Computed values

| Crystal | Space group | Method | Electrons outside the atoms per formula unit |
|---|---|---|---|
| La10Si3Sb3 | P-62m | DFT (r2SCAN) | 0.08 |